Computed values

MS-PBEl run on tetragonal Sc3Fe2Cu [P4/mmm, no. 123] (remark: doubtful: it includes the strain energy of another functional's geometry) finished: ΔEf = -0.10 eV per atom
mBEEF run on trigonal HfMoSi2C4 [P3m1, no. 156] finished: ΔEf = 0.12 eV per atom
optB86b-vdW run on rhombohedral Rh3Li2 [R-3m, no. 166] (remark: doubtful: it includes the strain energy of another functional's geometry) finished: ΔEf = -0.01 eV per atom
MS-PBEl run on trigonal YScAu2Pb2 [P3m1, no. 156] finished: ΔEf = -0.68 eV per atom
r2SCAN run on TiSnN2H2 [P4mm] finished: ΔEf = 0.06 eV per atom
mBEEF run on orthorhombic C2HgN2Se2 [Cmce, no. 64] (remark: doubtful: it includes the strain energy of another functional's geometry) finished: ΔEf = 0.65 eV per atom
PBEsol run on Nb4WB6 [Cmmm] finished: ΔEf = -0.70 eV per atom
HSE06 run on trigonal Hf6C [P-31m, no. 162] finished: ΔEf = -0.29 eV per atom